Computed values

Formula, Case, Theory, Remark, Result
amorphous In-Ga-Zn-O (In:Ga:Zn = 1:2:1), "O atom (of a hydroxyl; neighbours Ga at 1.85 Å (which has 4 O), In at 2.11 Å (6 O); H at 1.003 Å; 1.0 Å from the defect) at interstitial H (charge +1; as a hydroxyl; nearest metals Ga at 2.5 Å, Ga at 2.5 Å, In at 2.6 Å, Ga at 2.9 Å and Ga at 3.3 Å)", LAK with a full core hole on r²SCAN geometries, such values missed their lab check; a learned potential made the glass, shift of the onset of the O K-edge absorption (relative to the same atom without the defect) 2.54 eV; shift of the centroid of the O K-edge absorption (relative to the same atom without the defect) 1.62 eV
dissociation of adsorbed AlH2I into adsorbed AlHI and an adsorbed H atom on Al-terminated γ-TiAl(110), -, harmonic transition-state theory on RPBE//rev-vdW-DF2, a bond is so stretched that an adsorbate may be little more than its pieces, log10 of the forward rate constant in s⁻¹ (200 °C) 11.7; log10 of the forward rate constant in s⁻¹ (300 °C) 11.9; log10 of the forward rate constant in s⁻¹ (400 °C) 12.0